HSE06 predicts that SrCa₃Ir₂Ag₂N₂ (Cmmm) (remark: doubtful: it includes the strain energy of another functional's geometry) has an energy relative to the Fmmm order of -9.539 meV/atom. HSE06 predicts that Cu₃AgO₄ (Pmmm) (remark: doubtful: it includes the strain energy of another functional's geometry) has an energy relative to the Fmmm order of 39.10 meV/atom. HSE06 predicts that Zr₂TiCo₃Cu₆ (Cmcm) (remark: doubtful: it includes the strain energy of another functional's geometry) has an energy relative to the Fmmm order of -1.428 meV/atom. r2SCAN gives Li₃NpS₄ (C2/c) (remark: doubtful: it includes the strain energy of another functional's geometry) an energy relative to the Fmmm order of -19.94 meV/atom. rMS-RPBEl gives In₂Au₄SbBi (Cmme) (remark: doubtful: it includes the strain energy of another functional's geometry) an energy relative to the Fmmm order of 8.867 meV/atom. r2SCAN predicts that K₂TeI₂Br₂ (P4₂/mnm) has an energy relative to the Fmmm order of 12.77 meV/atom.